Task: estimate the r²SCAN result for a near-interface O vacancy complexed with 2 H atoms at o-Hf0.5Zr0.5O2(100)/a-Al2O3 (at a depth of 0.0 Å in amorphous Al2O3 from interface 1) (remark: one site in one model; the same calculation in HSE06 missed its lab check).
Answer: E_t − E_V (+2/0, o-Hf0.5Zr0.5O2) 3.22 eV

Task: estimate the r²SCAN+rVV10 result for SrO in the rock-salt structure with Be occupying 1 of the 16 Sr sites in the cell (R3m, stress-free) (remark: not checked against measurements).
Answer: normalised weight w_O at the valence band edge 0.92, normalised weight w_Sr at the valence band edge 0.08, proportion of the conduction band edge derived from strontium states 0.93 and proportion of the conduction band edge derived from oxygen states 0.06

Task: estimate the harmonic transition-state theory on rev-vdW-DF2 result for the reaction CH3CH2I* → CH2CH2I* + H* on Mo(110) precovered with 2.3 (Cp) per nm² (1.75 nm² cell) (remark: this method missed its lab check on clean surfaces' barriers; any barrier to entering the layer is left out; the saddle is mainly another motion than the bond's breaking; further bonds break past the saddle).
Answer: log₁₀ of the reaction probability per gas-surface collision at 300 °C, without blocking by the layer 0.0

Q: What does PBEsol on r²SCAN geometries give for nitrogen-site platinum in tantalum nitride TaN in P-62m (remark: not checked against measurements; may not be converged with the cell's size)?
A: The Pt impurity formation energy, referenced to bulk Pt and N2 is 7.80 eV.

Q: What does ωB97M-V//ωB97X-D3(BJ) give for the gas-phase dissociation NbF4(OiPr)⁺ → NbF4⁺ + OiPr (remark: not checked against measurements; the ion is at best metastable)?
A: The dissociation energy (T = 0 K) is 2.06 eV.

Q: What does HSE give for the complex formed by aluminum-site zinc and a copper interstitial defect in alpha-Al2O3 (ground-state configuration in each charge state) (remark: not checked against measurements)?
A: The donor level (0/+) above E_v is 3.21 eV, the pressure dependence of the (+1/0) level above E_V, d(E_T − E_V)/dP is 5 meV/GPa and the pressure derivative of the (+1/0) level depth below the conduction-band minimum is 46 meV/GPa.

Task: estimate the r²SCAN with a full core hole result for an O atom (of a hydroxyl; neighbours Ga at 1.91 Å (which has 5 O), In at 2.37 Å (6 O); H at 0.974 Å; 0.97 Å from the defect) at interstitial H (charge +1; as a hydroxyl; nearest metals Ga at 2.3 Å, Ga at 2.6 Å, In at 2.6 Å, In at 3.0 Å and Ga at 3.0 Å) in amorphous In-Ga-Zn oxide (In:Ga:Zn = 2:3:1) (1 eV broadening, energy scale calibrated to ZnO's measured peak) (remark: not checked against measurements; a learned potential made the glass).
Answer: cross section at the 1st of 3 maxima in the O K-edge NEXAFS spectrum 1.25 Mb, O K-edge absorption cross section at the 2nd of 3 peaks 0.99 Mb and O K-edge XAS peak height (absolute cross section, 3rd of 3 peaks) 0.77 Mb

Task: estimate the HSE result for the complex formed by carbon-site phosphorus and silicon-site scandium in 4H-CSi (4H polytype, charge +1, spin 1/2, on the quasi-cubic site of C and the quasi-cubic site of Si, about Cs symmetry, nucleus: C with 4 Si at 1.87 to 1.90 Å, 2.77 Å from the atom with the most spin, mean of 2 alike).
Answer: ¹³C hyperfine A-tensor eigenvalue closest to zero 10.3 MHz, intermediate-magnitude principal value of the ¹³C hyperfine tensor 10.5 MHz, largest-magnitude principal component of the carbon-13 HFC tensor 33.1 MHz and part of the ¹³C hyperfine constant a_iso due to core-electron spin polarization -8.03 MHz

Task: estimate the HSE result for the complex formed by gallium-site zinc and a gallium monovacancy in gallium nitride GaN (N↑ − N↓ equivalent to 3 μB at q = -1 and 2 μB at q = -2) (remark: the spin is unsure; the pair isn't bound at some charges; from an extrapolated curve; such barriers missed their lab check, and real ones can be far lower).
Answer: classical barrier to electron trapping by the defect in charge state -1, from configuration-coordinate curves 0.52 eV

Task: estimate the RPBE//r²SCAN+rVV10 result for the etch step (*O)3SiF + Cl2(g) → (*O)2SiClF + *OCl (Cl2 breaking the Si-O back bond) on hydroxylated (101) face of α-cristobalite (SiO2) bearing 4.9 Q³ silanols per nm² (1.63 nm² supercell) (remark: not checked against measurements).
Answer: binding energy of the reactant to the surface (negative if bound) 0.08 eV, relative energy of the product (separated reactants = 0) 2.79 eV and reaction energy from separated reactants to product at the most favorable site found 2.57 eV

Q: What does LAK on r²SCAN geometries give for an O atom (bonded to 3 Ga at 1.90 to 1.94 Å) in a-InGaZnO (In:Ga:Zn = 1:4:1) (undefected host, quenched structure no. 7) (remark: such values missed their lab check; a learned potential made the glass)?
A: The ¹⁷O quadrupolar coupling constant C_Q is 5.33 MHz.

Task: estimate the r²SCAN ΔSCF result for the complex formed by a hydrogen interstitial defect and a hydrogen interstitial defect in rhombohedral perovskite AlLaO3 (charge +2, atom: O with 1 H at 0.98 Å, 2 Al at 1.96 to 2.03 Å and 4 La at 2.59 to 3.03 Å, 1.0 Å from the defect) (remark: such values missed their lab check).
Answer: O 1s core-level shift relative to the perfect crystal 2.63 eV, O 1s BE shift due to initial-state effects, relative to the perfect lattice 2.06 eV and final-state contribution to the O 1s core-level shift relative to the perfect crystal 0.57 eV

Q: What does r²SCAN-D4/SMD//B3LYP-D4 with no outer waters give for the binding of the NO3⁻ anion to [VO(H2O)5]²⁺ yielding [VO(NO3)(H2O)4]⁺ + H2O in water (ligand, in any protonation state: nitrate) (remark: the same calculation in ωB97M-V/SMD missed its lab check; the method's mean absolute error on like measurements is 10.1 log units)?
A: The log10 of the complex formation constant at 25 °C is 4.2.

Q: What does r²SCAN+rVV10//rev-vdW-DF2 give for crystalline Zn(CF3COCHCOCF3)2 (ordered representation of a disordered molecular crystal, in space group C2/c, primitive cell containing 4 formula units) (remark: the same calculation in rev-vdW-DF2 missed its lab check on differences between like compounds; melting and decomposition are ignored)?
A: The decimal logarithm of the saturated vapour pressure in Pa at 75 °C is -1.7 and the decimal logarithm of the saturated vapour pressure in Pa at 125 °C is 0.7.

Q: What does r²SCAN give for a Zn atom (bonded to 4 O; to 5 O without the defect; 2.31 Å from the defect) at an O vacancy (charge +2; the missing O was bonded to 2 Ga and 2 Zn; nearest metals Ga at 2.1 Å, Zn at 2.2 Å, Zn at 2.3 Å, Ga at 2.4 Å and In at 3.4 Å) in a-InGaZnO4 model prepared by cooling at 3 K/ps (remark: such values missed their lab check; a learned potential made the glass; the sign means little, as η is near 1)?
A: The ⁶⁷Zn quadrupole coupling constant (C_Q) is -17.0 MHz and the η (EFG) is 0.90.

Task: estimate the RPBE result for the Si adatom on Si/W-terminated C11b WSi2(110) (ideal cut) (remark: the same calculation in r2SCAN missed its lab check on pure metals' adatoms; this ideal face wouldn't be stable in equilibrium).
Answer: hopping barrier along [-110] 0.58 eV and migration barrier across [-110] 0.58 eV

Task: estimate the r²SCAN ΔSCF on r²SCAN+rVV10 geometries result for a surface W atom (bonded to O and 10 W, and to Cl of the adsorbate; 1.2 Å below the adsorbate-free surface's top heavy atom; one of 3 alike) beside the adsorbed product of the step HfCl4 → HfCl3* + Cl* on W(110)-(2×1) with 0.5 ML of O in threefold hollow sites (surface coverage 0.88 nm⁻²) (remark: its lab check passed, but had no case like this; the product may have lower forms).
Answer: W 4f7/2 binding energy (referenced to the Fermi level, calibrated to one measured line) 31.60 eV, W 4f7/2 binding energy shift relative to the substrate peak 0.21 eV, W 4f7/2 CLS in the initial-state approximation, relative to the substrate peak 0.39 eV and final-state contribution to the W 4f7/2 core-level shift relative to the substrate peak -0.18 eV

Q: What does DLPNO-CCSD(T)/CBS//B3LYP-D4 plus ωB97M-V/SMD solvation give for the aqueous cleavage of the Si-H bond of Si(SiH3)2F-H (a cluster model of silicon) by acid hydrolysis with H3O⁺ (3 further explicit waters, etchant at 1 mol/L, associative path) (remark: this method missed its lab check; no saddle was found, so a constrained structure stands in for it; probably too high, as the hydronium must stay beside the bond)?
A: The G_rel of the 1st TS (forming Si–O bond, 25 °C, zero at separated reactants) is 75.8 kJ mol⁻¹.

Task: estimate the HSE result for oxygen-site carbon in hafnium zirconium oxide HfZrO4 in Pc (O site, CN = 2 Hf + 2 Zr, ⟨d⟩ = 2.19 Å, M = 1 μB (q = +5) and 0 μB (q = +4)) (remark: it has rearranged away from the named sites; one charge is never the lowest (negative U); an unsure charge correction; a lower structure may be missing; such values missed their lab check).
Answer: luminescence band width at 0 K for capture of an electron by the defect with charge +5 0.64 eV

Task: estimate the B3LYP-D4/C-PCM result for the ring opening of SiF2O(SiH2O) (a cluster model for strained SiO2) by H3PO4 in water at the Si–O bond of SiF2-O (3 added explicit waters, c(etchant) = 1 mol/L, along the associative path) (remark: this method missed its lab check).
Answer: Gibbs energy change at 25 °C on going from the structure at the foot of the ωB97M-V barrier to the one at its top 51.1 kJ mol⁻¹

Q: What does HSE06 on r²SCAN geometries give for an In atom (bonded to 6 O; 2.50 Å from the defect) at interstitial H (charge +1; as a hydroxyl; nearest metals Zn at 2.4 Å, Ga at 2.4 Å, In at 2.4 Å, In at 2.5 Å and Zn at 2.6 Å) in a-InGaZnO (In:Ga:Zn = 5:1:3) (remark: such values missed their lab check, which had only other elements; a learned potential made the glass)?
A: The ¹¹⁵In quadrupolar coupling constant C_Q is 140 MHz.

Task: estimate the HSE06+D3(BJ) result for an O dangling bond (backed by one Si) with added H near the interface of amorphous SiO2 on monolayer MoS2 (3.4 Å into the amorphous SiO2 from interface 2) (remark: one site in one model; a lower structure may be missing; this method missed its lab check).
Answer: binding energy (positive if bound) relative to interstitial H 5.1 Å into the amorphous SiO2 (Fermi level at the VBM of monolayer MoS2) 3.04 eV, binding energy (positive if bound) relative to interstitial H 5.1 Å into the amorphous SiO2 (Fermi level at mid-gap of monolayer MoS2) 3.90 eV and binding energy (positive if bound) relative to interstitial H 5.1 Å into the amorphous SiO2 (Fermi level at the CBM of monolayer MoS2) 3.45 eV

Q: What does RPBE give for interstitial C at the coincidence interface of B20 CoSi(001) with TiN(001) (one solute atom per 0.77 nm², matched at 4:9 surface cells, rotated by 0°, TiN strained by -2.4% and -2.4%) (remark: the same calculation in r2SCAN missed its lab check; an idealized interface, with no sites tried inside the TiN; the interface was relaxed in a higher electronic state; the host has moments that may be an artifact)?
A: The Δ(2γ_int) per solute atom in the Rice-Wang model, solute on the TiN fracture surface (negative = embrittling) is 1.06 eV.

Task: estimate the GGA-PBEsol result for a single Co adatom on Ir(111) under 1.5% of biaxial tension (remark: the same calculation in r2SCAN+rVV10 missed its lab check on metal adatoms).
Answer: adsorption energy relative to the free atom (negative = bound) -4.787 eV

Task: estimate the harmonic transition-state theory on RPBE//rev-vdW-DF2 result for SiH3CH3(a) → CH3(a) + SiH3(a) on Si-terminated CoSi2(111) with 1.8 adsorbed PF3 per nm² (1.12 nm² surface supercell) (remark: the reactant is unbound in this method, so this means little).
Answer: decadic logarithm of the forward rate coefficient in s⁻¹ at 200 °C -8.3, decadic logarithm of the forward rate coefficient in s⁻¹ at 300 °C -4.9 and decadic logarithm of the forward rate coefficient in s⁻¹ at 400 °C -2.4

Task: estimate the RPBE + harmonic transition-state theory on rescaled rev-vdW-DF2 geometries and vibrations result for near-surface P out-diffusion in tetragonal MoSi2(112) (Si-terminated) (1.2 P atoms/nm², from the most stable subsurface site within 2.15 Å of the surface to the most stable surface site) (remark: not checked against measurements; a host atom moved far off its site; metastable, as a structure with a displaced host atom lies over 1 eV lower; the saddle leads to a state with a displaced host atom).
Answer: log₁₀[k(200 °C)/s⁻¹] 12.5, log₁₀[k(300 °C)/s⁻¹] 12.7 and log₁₀[k(400 °C)/s⁻¹] 12.7

Task: estimate the G0W0@ωB97X-D3(BJ)//ωB97X-D3(BJ) result for gaseous WO2(NEt2)2 (name: bis(diethylamido)dioxotungsten) (remark: not checked against measurements).
Answer: ionisation energy of occupied level 7, counted from the highest, degenerate levels grouped 12.4 eV, ionisation energy of occupied level 8, counted from the highest, degenerate levels grouped 12.4 eV, ionisation energy of occupied level 9, counted from the highest, degenerate levels grouped 12.5 eV, ionisation energy of occupied level 10, counted from the highest, degenerate levels grouped 12.8 eV, ionisation energy of occupied level 11, counted from the highest, degenerate levels grouped 13.2 eV and ionisation energy of occupied level 12, counted from the highest, degenerate levels grouped 13.3 eV

Task: estimate the r²SCAN+rVV10 result for polar orthorhombic (Pca21) ZrO2 with Be on 3.12% of the cation sites and compensating vacancies on 1.56% of the O sites (clamped to the polar phase's (001) plane at +2% biaxial strain, in its own lowest orientation, one quasi-random Zr31BeO63 cell) (remark: not checked against measurements).
Answer: minimum pseudocubic lattice parameter 5.008 Å, intermediate axis length of the pseudocubic unit cell 5.179 Å and longest pseudocubic axis 5.375 Å

Q: What does harmonic transition-state theory on r²SCAN+rVV10//rev-vdW-DF2 give for the reaction Ru(MeCp)2* → Ru(cyclo[C(CH2)CHCHCHCH])(MeCp)* + H* on Ru(0001) precovered with 7.5 O per nm² (1.59 nm² surface supercell) (remark: the same calculation in rev-vdW-DF2 missed its lab check on clean surfaces' barriers; the barrier may be too high, as the path starts above the reactants' lowest state; may be too fast, as any rise to the separated fragments isn't counted)?
A: The decadic logarithm of the forward rate coefficient in s⁻¹ at 200 °C is 5.0, the decadic logarithm of the forward rate coefficient in s⁻¹ at 300 °C is 6.3 and the decadic logarithm of the forward rate coefficient in s⁻¹ at 400 °C is 7.3.

Task: estimate the HSE06 (relaxed in HSE06) result for molecular N2 at an interstitial site in a-In-Ga-O (In:Ga atomic ratio 2:1) (adjacent to a void, where the charge 0 state is an N2 molecule with one N bound to In (2.45 Å) and one bound to no metal, Fermi energy at the conduction band edge, relative to gaseous N2) (remark: a learned potential made the glass; not checked against measurements; without dispersion; one site in one model).
Answer: defect formation energy, q = 0 1.00 eV

Q: What does r²SCAN give for hafnium in place of an niobium atom in amorphous NbN (site-averaged) (remark: a learned potential made the glass)?
A: The q_Bader(Hf) is 1.97 e, the volume assigned to hafnium by Bader partitioning of the charge density is 11.7 Å^3, the local moment on the Hf atom is 0 μ_B and the distance between Hf and the closest atom is 2.15 Å.

Q: What does r²SCAN give for aluminum-site yttrium in intermetallic ScAl in Pm-3m (remark: not checked against measurements)?
A: The defect formation energy of dissolved Y, chemical potentials fixed by bulk Y and bulk Al is 1.73 eV.